- Σ59 (7-13)[11-2] symmetric tilt grain boundary in CsCl-type RhAl: PBEsol (remark: not checked against measurements) ideal work of separation 3.36 J/m²
- WC-type WC (112̄1) twin boundary: r²SCAN (remark: not checked against measurements) ideal work of separation 6.26 J/m²
- Os₂Al₃-type Ru₂Al₃(110) / F (8 atoms/nm²) / Os₂Al₃-type Ru₂Al₃(110) stack, from bottom to top, no twist between close-packed directions: PBEsol (remark: the same calculation in r2SCAN missed its lab check; an idealized interface; a lower structure may exist) W_sep,min 2.55 J/m²
- Σ3 [11̄0]((7 7 1̄1)/(5̄ 5̄ 13)) asymmetric tilt GB of fcc Cu: PBEsol (remark: not checked against measurements; a lower structure may exist) ideal work of separation 3.08 J/m²
- hcp Re (112̄2)[11̄00] symmetric tilt grain boundary: r²SCAN (remark: not checked against measurements) ideal work of separation 6.84 J/m²
- Σ41 (910)[001] symmetric tilt grain boundary in bcc W: PBEsol (remark: not checked against measurements; may depend on the cell's size) ideal work of separation 6.72 J/m²
- the Σ21 (111) twist grain boundary in fcc Au: RPBE (remark: not checked against measurements) ideal work of separation 0.93 J/m²
- Σ75 (7-51)[11-2] symmetric tilt grain boundary in diamond-cubic C: PBEsol (remark: not checked against measurements) ideal work of separation 8.97 J/m²
- bcc-Mo(110)/Cl/bcc-Mo(110) with an interfacial Cl areal density of 3.6 nm⁻², from bottom to top, no twist between close-packed directions: PBEsol (remark: the same calculation in r2SCAN missed its lab check; an idealized interface) W_sep,min 3.64 J/m²
- (1̄31) twin interface in monoclinic HfO₂: r²SCAN (remark: not checked against measurements) ideal work of separation 2.65 J/m²
- Σ53 (950)[001] symmetric tilt grain boundary in fcc Al: PBEsol (remark: not checked against measurements) ideal work of separation 1.80 J/m²
- Σ51 (117)[1-10] symmetric tilt grain boundary in rock-salt TiC: PBEsol (remark: not checked against measurements) ideal work of separation 2.76 J/m²
- the bcc W(110) / 7 N atoms per nm² / fcc Cu(111) junction, listed from the bottom up, matched at 14:18 surface cells, strained by up to 1.3%, each crystal's close-packed rows turned from the last one's by 6°: r²SCAN (remark: this method missed its lab check; an idealized interface; a lower structure may exist) W_sep,min 1.96 J/m²
- Σ3 (112)[1-10] symmetric tilt grain boundary in rock-salt ZrN: r²SCAN (remark: not checked against measurements) ideal work of separation 2.76 J/m²
- Σ13 (001) twist grain boundary in fcc Ir: PBEsol (remark: not checked against measurements) ideal work of separation 5.12 J/m²
- (426̄3) twin boundary in hcp Ru: r²SCAN (remark: not checked against measurements) ideal work of separation 5.01 J/m²